gaseous MoOCl(NMe2), name: chloro(dimethylamido)oxomolybdenum | ωB97X-D3(BJ) (remark: a ground state's spin is unsure) | d(Mo–O): 1.659 angstrom | d(Mo–Cl): 2.302 angstrom | d(Mo–N): 1.925 angstrom | Cl–Mo–N angle: 114 deg | Cl–Mo–O angle: 120 deg | N–Mo–O angle: 123 deg
gas-phase reaction MoCl5 + C6H5OH → Mo(OC6H5)Cl4 + HCl, second reactant: a molecular model of a phenolic hydroxyl; surface modeled: an oxidised carbon mask, or a resist | ωB97X-D3(BJ) | length of the new molybdenum–oxygen bond in the first reaction product: 1.78 angstrom | Mo–O Mayer bond order in the first product (new bond): 1.11 | Hirshfeld charge q(Mo) in the first product: 0.72 e | length of the newly formed H–Cl bond in the second product: 1.28 angstrom | Mayer's bond order for the new hydrogen-chlorine bond in the second-listed product: 0.99
MoO2(OH)–OMoO2OH in an aqueous environment, starting species, no attack yet on the dash-marked bond | B3LYP-D4/C-PCM | distance between the central Mo and the leaving O: 1.880 angstrom
the gas-phase oxygen transfer MoOCl3 + CO → MoCl3 + CO2 | ωB97X-D3(BJ) | R_Mo–O (reacting bond in reactant 1): 1.64 angstrom | first-reactant Mayer bond order for the Mo–O bond that undergoes reaction: 2.10 | first reactant's Hirshfeld charge on molybdenum: 0.76 e
transition state (TS) of MoCl5(g) + HOSiH2OSiH2OH(g) → Mo(OSiH2OSiH2OH)Cl4(g) + HCl(g), doublet path; path: proton relay through the neighboring OH; second reactant: a molecular model of a pair of neighbouring silanols; surface modeled: silica | ωB97X-D3(BJ) | incipient Mo–O bond distance: 1.94 angstrom | MBO(Mo···O) for the bond being formed: 0.70 | incipient H–Cl bond distance: 1.87 angstrom | MBO(H···Cl) for the bond being formed: 0.27 | incipient H–O bond distance: 1.02 angstrom | MBO(H···O) for the bond being formed: 0.82
gaseous MoO2Cl2(NH3) | PBE0-D3(BJ) | R(Mo-O), central atom-ligand: 1.672 angstrom | minimum Mo-Cl distance from the central atom to a ligand: 2.276 angstrom | longest Mo–Cl coordination distance at the Mo center: 2.339 angstrom | R(Mo-N), central atom-ligand: 2.296 angstrom | intrinsic atomic orbital charge on the central Mo: 1.59 e | net Bader charge on the Mo center: 2.53 e
gaseous Mo(thd)3, thd: 2,2,6,6-tetramethyl-3,5-heptanedionato | PBE0-D3(BJ) | R(Mo-O), central atom-ligand: 2.058 angstrom | intrinsic atomic orbital charge on the central Mo: 1.43 e | net Bader charge on the Mo center: 2.12 e
gas-phase reaction MoO2Br2 + CH3OH → MoO2(CH3O)Br + HBr | ωB97X-D3(BJ) | length of the new molybdenum–oxygen bond in the first reaction product: 1.84 angstrom | Mo–O Mayer bond order in the first product (new bond): 0.95 | Hirshfeld charge q(Mo) in the first product: 0.91 e | length of the newly formed H–Br bond in the second product: 1.42 angstrom | Mayer's bond order for the new hydrogen-bromine bond in the second-listed product: 0.99